Computed values

[PBE0-D3(BJ)/SMD//B3LYP-D4] H₃O⁺-mediated Si–O bond hydrolysis in Si(OSiH₃)₂F–OSiH₃ (SiO₂ cluster model) in aqueous solution, associative pathway, 3 additional explicit waters, etchant concentration 1 mol/L (remark: this method missed its lab check; the change with temperature is unreliable; probably too high, as the hydronium must stay beside the bond): log10 of the pseudo-first-order Eyring rate constant per bond in s⁻¹ at 80 °C and 1 mol/L etchant = -4.4, log10 of the pseudo-first-order Eyring rate constant per bond in s⁻¹ at 160 °C and 1 mol/L etchant = -3.0
[ωB97M-V/C-PCM//B3LYP-D4] aqueous cleavage of the In-O bond of [In(OH)3-OSi(OH)3]⁻ (a cluster model of a silicate of In) by H2O2 (keeping its O-O bond), 3 extra explicit H2O, [etchant] = 1 M, incoming ligand coordinates to the metal first (remark: this method missed its lab check; the change with temperature is unreliable; the metal has fewer neighbors than in many solids, so may react far more easily than its film; the metal may hold too few waters; ωB97M-V's barriers on metals are below measured ones; forms with a further bridge, which can be much lower, were left out): log10 of the pseudo-first-order Eyring rate constant per bond in s⁻¹ at 80 °C and 1 mol/L etchant = 7.0